Computed values

formula & space group & functional & result \\
\hline
Tl3AsSe3 & R3m & r2SCAN with spin-orbit coupling & share of the conduction edge's spins on one axis in r2SCAN 50 %; spin splitting at the conduction edge in r2SCAN 6 meV; share of the valence edge's spins on one axis in r2SCAN 50 %; spin splitting at the valence edge in r2SCAN 31 meV; Rashba coefficient of the conduction edge in r2SCAN 0.27 eV Å \\
calcium hafnate & Ima2 & r2SCAN with spin-orbit coupling & share of the conduction edge's spins on one axis in r2SCAN 56 %; spin splitting at the conduction edge in r2SCAN 0.000 meV; share of the valence edge's spins on one axis in r2SCAN 100 %; spin splitting at the valence edge in r2SCAN 4 meV; Rashba coefficient of the conduction edge in r2SCAN 0.06 eV Å \\
Tl4Hg3F4 & Pmm2 & r2SCAN with spin-orbit coupling & share of the conduction edge's spins on one axis in r2SCAN 67 %; spin splitting at the conduction edge in r2SCAN 2 meV; spin splitting at the valence edge in r2SCAN 3 meV; Rashba coefficient of the conduction edge in r2SCAN 0.14 eV Å; valley splitting of the valence edge in r2SCAN 3 meV \\
AuInSnTe4 & I-4 & r2SCAN with spin-orbit coupling & share of the conduction edge's spins on one axis in r2SCAN 50 %; spin splitting at the conduction edge in r2SCAN 49 meV; share of the valence edge's spins on one axis in r2SCAN 50 %; spin splitting at the valence edge in r2SCAN 38 meV; Rashba coefficient of the conduction edge in r2SCAN 2.25 eV Å \\